- SnGdO (C2/m, No. 12): HSE06 hybrid DFT largest atomic spin magnetic moment 6.934 μB
- theta-Al2Cu (I4/mcm): DFT (PBEsol) DOS within ~0.4 eV of E_F 0.343 states/eV per atom, direction-averaged Drude plasma frequency 8.751 eV, intraband plasma energy for polarisation parallel to the basal plane 8.584 eV, c-axis Drude plasma frequency 9.077 eV, directionally averaged resistivity–mean free path product 7.526 10⁻¹⁶ Ω m², resistivity–mean free path product in the basal plane 7.999 10⁻¹⁶ Ω m²
- PbSnLa2O2 (P4mm, No. 99): r2SCAN+rVV10 alloy formation enthalpy from the P4/nmm parent compounds LaSnO and LaPbO 3.218 meV per atom
- Ir2TaB4 (Immm, No. 71), using the TaCo2B4 cell parameters: r2SCAN meta-GGA DOS within ~0.2 eV of E_F 0.149 states/eV per atom
- Au2PtTi (Cmcm, No. 63): WC DOS within ~0.2 eV of E_F 0.744 states/eV per atom
- AlCuY2 (Fm-3m, No. 225): PET-OMat-S (machine-learned potential) ΔE_f -0.3 eV atom⁻¹
- BaMgAu2 (R-3m): DFT (PBEsol) bulk modulus B 48 GPa
- Al3AsSb2 (P3m1, No. 156): HSE06 hybrid DFT theoretical energy gap 1.1 eV
- RuTaAs (F-43m, No. 216): LAK theoretical energy gap 0.9 eV
- V2NbFe (Fm-3m): HSE06 hybrid DFT bulk modulus B 216 GPa
- ordered Na0.25Li0.5K0.25I (I-42m, No. 121): mBEEF electron band mass 0.42 m_0
- AlCuPtTi (F-43m, No. 216): MACE-MPA-0 (machine-learned potential) lowest Γ-point phonon frequency excluding acoustic modes (imaginary reported as negative) 88.20 1/cm